{"formula": "C54 TiSi2(001)/wurtzite AlN(000-1) (N-terminated) coincidence interface with Cl at a substitutional Ti site", "case": "energetically most stable site, solute density 1 per 0.79 nm², commensurate at 4:9 surface cells, rotated through 0.1°, AlN lattice strained by 2.5% and 1.9%, axes labelled so a < b < c", "xc": "r2SCAN", "remark": "an idealized interface, with no sites tried inside the AlN", "shortest Cl-Ti distance from the solute [Å]": 2.45, "shortest Cl-Si distance from the solute [Å]": 2.53, "shortest Cl-Al distance from the solute [Å]": 2.65, "shortest Cl-N distance from the solute [Å]": 2.78, "Q_Bader(Cl solute) [e]": -0.80, "V_Voronoi of the Cl solute [Å^3]": 17.1}